Simulation summary

We ran HSE12s on the (0 0 1) monoclinic Li4SeO5 surface (space group C2/c) (film 15.5 angstroms in thickness) (remark: doubtful: it includes the strain energy of another functional's geometry) and found that its specific surface energy is 0.6 J m⁻².

We ran EAM (force field) on the (0 0 1) orthorhombic AgAu surface (space group Pmma) (film 20.0 angstroms in thickness) and found that its specific surface energy is 1.2 J m⁻².

When the (1 0 0) tetragonal PtIr8 surface (space group I4/mmm) (film 16.3 angstroms in thickness) is calculated with PBEsol, the specific surface energy is 3.4 J m⁻².

When the (1 0 0) tetragonal Mn2YB2 surface (space group I4/mmm) (film 6.9 angstroms in thickness) is calculated with PBEsol, the specific surface energy is 2.6 J m⁻².

When the (0 0 1) tetragonal ZrCu4S4 surface (space group I-42m) (film 21.4 angstroms in thickness) is calculated with PBEsol, the specific surface energy is 0.2 J m⁻².

When the (1 0 0) tetragonal TaTi2Ge2 surface (space group P4/mbm) (film 6.8 angstroms in thickness) is calculated with HSE03+SOC (remark: doubtful: it includes the strain energy of another functional's geometry), the specific surface energy is 2.5 J m⁻².

We ran PBEsol on the (010) surface of LaScNiS3 (space group P21/m) (7.5 Å film) and found that its specific surface energy is 1.0 J m⁻².

We ran BEEF-vdW on the (0 0 1) orthorhombic SnTi2 surface (space group Cmcm) (film 11.1 angstroms in thickness) (remark: doubtful: it includes the strain energy of another functional's geometry) and found that its specific surface energy is 1.6 J m⁻².

When the (1 0 0) orthorhombic BaRbBr3 surface (space group Pmmn) (film 9.8 angstroms in thickness) is calculated with PBEsol, the specific surface energy is 0.2 J m⁻².

When the (1 1 0) monoclinic Sr6GeN2 surface (space group C2/m) (film 9.5 angstroms in thickness) is calculated with r2SCAN, the specific surface energy is 0.4 J m⁻².

We ran PBEsol on the (0 1 0) monoclinic AlZn2Ba2 surface (space group C2/m) (film 9.9 angstroms in thickness) and found that its specific surface energy is 0.6 J m⁻².

When the (1 1 0) tetragonal Al2CuNi surface (space group P4/mmm) (film 4.1 angstroms in thickness) is calculated with r2SCAN, the specific surface energy is 1.5 J m⁻².